Calculated properties

With HSE06 hybrid DFT, we obtain for the scandium indium sulfide Sc<sub>3</sub>InS<sub>6</sub> [Fdd2, #43] a theoretical minimum direct energy gap of 2.30 eV.

Calculations on HgAu2SnTe2Se2 [C2] with HSEsol yield a theoretical minimum direct energy gap of 0.17 eV, a theoretical band gap in the presence of spin-orbit coupling of 0.10 eV, a density of 8.00 g/cm3 and an energy above the convex hull of competing phases of 84 meV atom⁻¹.

With HSE06 hybrid DFT, we obtain for dicalcium germanate (Ca<sub>2</sub>GeO<sub>4</sub>) [Pnma, #62] a theoretical minimum direct energy gap of 5.56 eV, a density of 3.54 g/cm3 and an energy above the convex hull of competing phases of -44 meV atom⁻¹. When it is measured, the density is 3.53 g/cm³ (γ, olivine type).

Calculations on BaCdGeTe<sub>4</sub> [Ama2, #40] with HSE06 hybrid DFT yield a theoretical minimum direct energy gap of 1.33 eV and a theoretical band gap in the presence of spin-orbit coupling of 1.06 eV.

With HSE06 hybrid DFT, we obtain for Ba3AlSb3 [Cmce] a theoretical minimum direct energy gap of 1.00 eV and a theoretical band gap in the presence of spin-orbit coupling of 0.83 eV.

Calculations on BaSi3O4 [P-62c] with HSE06 hybrid DFT yield a theoretical minimum direct energy gap of 2.47 eV and a theoretical band gap in the presence of spin-orbit coupling of 2.19 eV.

Calculations on spinel MgO<sub>4</sub>Rh<sub>2</sub> with HSE06 hybrid DFT yield a theoretical minimum direct energy gap of 3.10 eV.

With HSE06 hybrid DFT, we obtain for CdCu<sub>2</sub>Se<sub>3</sub>SiTe [Cm, #8] a theoretical minimum direct energy gap of 1.38 eV and a theoretical band gap in the presence of spin-orbit coupling of 1.26 eV.

With HSE06 hybrid DFT, we obtain for AgCuSnTe<sub>4</sub>Zn [I-4, #82] a theoretical minimum direct energy gap of 0.96 eV and a theoretical band gap in the presence of spin-orbit coupling of 0.70 eV.

With HSE06 hybrid DFT, we obtain for the mercury zinc selenide HgZn<sub>3</sub>Se<sub>4</sub> [Pmn2<sub>1</sub>, #31] a theoretical minimum direct energy gap of 1.70 eV and a theoretical band gap in the presence of spin-orbit coupling of 1.58 eV.

Calculations on chalcopyrite As<sub>2</sub>MgSn with DFT-LDA yield a theoretical minimum direct energy gap of 0.50 eV.

Calculations on As<sub>3</sub>SbSn<sub>2</sub>Zn<sub>2</sub> [C2, #5] with HSE06 hybrid DFT yield a theoretical minimum direct energy gap of 0.53 eV and a theoretical band gap in the presence of spin-orbit coupling of 0.40 eV.